Calculated properties

[r2SCAN+rVV10] amorphous SiOCN with 11% H (modelled as Si40O40N18C10H14), one CH4 molecule, at one cell's bottleneck, in a ring of 8 Si, 1 C, 2 N and 5 O atoms, centred 2.04 Å from the nearest atom of the undisturbed glass, closest contact H to H 1.89 Å (remark: the glass is a bond-switching model): hop length = 4.9 angstrom, maximum net host-atom displacement Δr_max for the jump = 0.1 angstrom, activation energy for that single hop out of the shallower well (coarser computational settings) = 0.77 eV, energy barrier for that single jump from its lower-energy side at coarser settings = 0.80 eV